Calculated properties

Q: What does r2SCAN+rVV10 give for the reaction OH* + HCOOH → O2CH* + H2O (surface group's replacement) on ($\bar{1}$11) surface of monoclinic HfO$_{2}$, hydroxylated with 2.3 terminal and 2.3 bridging OH per nm² (calculated in a cell of 1.31 square nanometers)?
A: The zero-point contribution to the reaction energy, with reactants and products each at infinite separation is -0.06 eV.

Q: What does r2SCAN+rVV10 give for the etch step (*Ge)(*GeH)2GeH → the surface without it + GeH2(g) (GeH2 leaving, with its neighbour's H) on Ge(110), with one H on each top Ge atom (1.36 nm² cell) (remark: for the first to leave a perfect terrace)?
A: The zero-point energy change of reaction, to the separated products is -0.19 eV.

Q: What does r2SCAN+rVV10 give for the reaction OH* + H2O2 → OOH* + H2O (surface group's replacement) on hydroxyl-terminated hexagonal La$_{2}$O$_{3}$(0001) with a surface OH density of 10.0 nm⁻² (cell cross-section 1.20 nm² parallel to the surface) (remark: the product isn't quite the equation's)?
A: The ΔE$_{ZPE}$ of the overall reaction, from separated reactants to separated products is -0.05 eV.

Task: estimate the r2SCAN+rVV10 result for the etch step (*Ge)(*Si)(*SiH)GeH + H2O2(g) → (*Ge)(*Si)GeH(OH) + *SiH(OH) (H2O2 breaking the Ge-Si dimer bond) on dimerized Si$_{0.5}$Ge$_{0.5}$(100)-(2×1) with all dimer atoms singly capped by hydrogen (Ge with H at 1.54 Å, Si at 2.40 and 2.46 Å and Ge at 2.44 Å in the initial state, 2.46 Å bond ruptured, 1.22 nm² per cell) (remark: one random arrangement of the alloy).
Answer: zero-point vibrational energy (ZPVE) contribution to the reaction energy from isolated reactants to product 0.06 eV

Task: estimate the r2SCAN+rVV10 result for the reaction Ga-O + H2O → Ga-OH + H-O of one molecule with one Ga-O bond in InGaZnO$_{4}$ in non-crystalline form (at one 1.84 Å bond picked for a low transition state and for a low product, with the attacked Ga bonded to 4 O, and the leaving O to 2 Ga and 1 Zn at angles of 111° and 123° to the bond) (remark: a learned potential made the glass; other bonds change too; the molecule splits at another bond first; the attacked bond doesn't fully break).
Answer: zero-point energy correction to the reaction energy (relative to the free gas and the empty glass) 0.11 eV

Task: estimate the r2SCAN+rVV10 result for the etch step (*Si)CH3 → *SiH + CH2(g) (CH2 leaving; once the site has reacted with 2 H2) on 4H-SiC(000$\bar{1}$):H (1 H per top C) (computational cell spanning 0.98 nm² in the surface plane) (remark: may include the relief of strain in an etched pit; on the hexagonally stacked one of this polytype's two terraces).
Answer: zero-point energy change of reaction, to the separated products -0.30 eV

Q: What does r2SCAN+rVV10 give for the etch step *PdF + *F → PdF2(g) (the Pd is an adatom, and takes F from the terrace) on Pd(111) with 3.8 F per nm² on its terrace (1.05 nm² cell) (remark: r2SCAN+rVV10's magnetism here may be an artefact; the open-shell product is less sure)?
A: The ZPE correction to the reaction energy with products fully separated is 0.00 eV.

Q: What does r2SCAN+rVV10 give for the reaction B-N + HBr → B-Br + H-N of one molecule with one B-N bond in amorphous SiBCN with 8% H (modelled as Si28B24N54C8H10) (at one 1.43 Å bond picked as typical, with the attacked B bonded to 2 N and 1 C, and the leaving N to 2 B and 1 Si at angles of 107° and 120° to the bond) (remark: the glass is a bond-switching model; other bonds change too; this glass's gap and easiest reactions may be those of defects; the attacked bond doesn't fully break)?
A: The zero-point energy correction to the reaction energy (relative to the free gas and the empty glass) is 0.18 eV.

Q: What does r2SCAN+rVV10 give for the etch step *Al + *NH + HF(g) + H2O(g) → *Al-F + *NH-H + H2O(g) (HF splitting its H-F bond over Al and NH, with H2O as the proton's relay) on (10$\bar{1}$0) surface of AlN with one OH bonded to each outermost aluminum atom and one H to each outermost nitrogen atom (computational cell spanning 0.93 nm² in the surface plane) (remark: other bonds change too; the surface is metastable, as it has a lower form)?
A: The ZPE contribution to the overall reaction energy (reactants and products both separated) is 0.11 eV.

Q: What does r2SCAN+rVV10 give for the etch step HCl(g) → Cl (on 2 Ga) + H (on 1 O) (HCl splitting its H-Cl bond, starting over Ga and O) on bare β-Ga2O3(010) (1.37 nm² cell) (remark: the surface is metastable, as it has a lower form)?
A: The zero-point vibrational energy (ZPVE) contribution to the reaction energy from isolated reactants to product is 0.16 eV.

Q: What does r2SCAN+rVV10 give for the etch step *AlF + *O + HF(g) + HF(g) → *AlF-F + *O-H + HF(g), where F is shared with Al (HF splitting its H-F bond over AlF and O, with a second HF as the proton's relay) on fluorinated α-Al$_{2}$O$_{3}$(1$\bar{1}$02) with 8.2 terminal F and 8.2 μ-F per nm² (at a site with one Al that starts bonded to O at 1.83, O at 1.85, O at 1.88, O at 1.94, O at 2.00 and F at 1.93 Å, 1.22 nm² cell) (remark: other bonds change too; the product isn't quite the equation's; the surface is metastable, as it has a lower form)?
A: The ZPE contribution to the overall reaction energy (reactants and products both separated) is 0.13 eV.

Q: What does r2SCAN+rVV10 give for the reaction Ge2H6(g) → GeH3* + GeH3* (dissociative adsorption) at the two atoms of one dimer (bare Si and bare Si) on Si$_{0.75}$Ge$_{0.25}$(001) 2×1 surface with spectator H adatoms away from the reaction site (cell cross-section 2.41 nm² parallel to the surface) (remark: one random arrangement of the alloy; other bonds change too; the product isn't quite the equation's)?
A: The zero-point correction to ΔE$_{rxn}$, from the separated reactants to the product is -0.03 eV.